First-principles data

Task: estimate the rSCAN result for InGa2BP4 (P3m1, no. 156) (P3m1 atomic arrangement with 10% mixed pairs) (remark: doubtful: it includes the strain energy of another functional's geometry).
Answer: formation energy -0.19 eV per atom

Q: What does MACE-MPA-0 (machine-learned potential) give for ordered Zr0.5Ti0.5O2 (R-3m, no. 166)?
A: The formation energy is -3.17 eV per atom.
Experiment gives ZrTiO4 (Pbcn) a formation enthalpy of -2024.1 kJ/mol (298 K).

Task: estimate the rev-vdW-DF2 result for WRuP2Cl2 (P-6m2).
Answer: formation energy -0.13 eV per atom

Q: What does PET-OMat-S (machine-learned potential) give for Ga4Te (P-42_1c, no. 114) (remark: doubtful: it relaxed to a cell whose proportions differ from the given one's by over 8%)?
A: The formation energy is 0.04 eV per atom.

Q: What does AM05 give for VSiC2 (P6_3mc, no. 186) (remark: doubtful: it includes the strain energy of another functional's geometry)?
A: The formation energy is 0.13 eV per atom.

Task: estimate the WC result for chalcopyrite AgGaS2 (I-42d, no. 122) (remark: doubtful: it includes the strain energy of another functional's geometry).
Answer: formation energy -0.51 eV per atom
Experimentally, it has a formation enthalpy of -302.8 kJ/mol, or -0.7846 eV/atom (298 K, EMF).

Q: What does MACE-MPA-0 (machine-learned potential) give for Mo3VS4Se4 (P3m1) (remark: doubtful: it includes the strain energy of another functional's geometry)?
A: The formation energy is -0.73 eV per atom.

Q: What does SevenNet-0 (machine-learned potential) give for Sn2CO6 (C222)?
A: The formation energy is -1.15 eV per atom.

Task: estimate the PET-OMAD-S (machine-learned potential) result for GaSb3N4 (P-43m).
Answer: formation energy 0.64 eV per atom

Task: estimate the PBE result for Hf3Nb2Se8Te2 (P3m1, no. 156) (remark: doubtful: it includes the strain energy of another functional's geometry).
Answer: formation energy -0.99 eV per atom

Task: estimate the r2SCAN+rVV10 result for Hf3Ti5Si8 (Pmm2) (remark: doubtful: it includes the strain energy of another functional's geometry).
Answer: formation energy -0.51 eV per atom

Task: estimate the rVV10 result for NbWSe3Te (P3m1, no. 156).
Answer: formation energy -0.47 eV per atom